Computed values

[r2SCAN+rVV10] amorphous HfO2 with 6.7 OH per nm², reaction C2H5S* + H2O → EtSH + OH* at a full inhibitor layer of ethanethiol (bound by EtSH + OH* → C2H5S* + H2O; 3.3 per nm²), 1.19 nm² cell (remark: one patch of a glass that a learned potential made; the reference surface relaxed to a lower form; the saddle may be that of another motion): ZPE correction to the transition-state energy, relative to the separated reactants = 0.04 eV
[r2SCAN+rVV10] Al2O3 (amorphous, 7.2 surface F per nm²), reaction F* + HfCl4 → Cl* + HfFCl3, 1.11 nm² supercell (remark: one patch of a glass that a learned potential made; other bonds change too; the saddle may be that of another motion; the slab has a lower form): ZPE correction to the transition-state energy, relative to the separated reactants = 0.02 eV
[r2SCAN+rVV10] amorphous Ta2O5 with 4.7 OH·nm⁻² following the surface reaction O-H* + Ru(dmpd)2 → O-Ru(dmpd)* + Hdmpd, reaction Ru(dmpd)* + H2 → RuH* + Hdmpd, 1.27 nm² supercell (remark: one patch of a glass that a learned potential made; the precursor's own reaction is doubtful; the reference surface relaxed to a lower form; the saddle covers only part of the step; the slab has a lower form): ZPE correction to the transition-state energy, relative to the separated reactants = 0.16 eV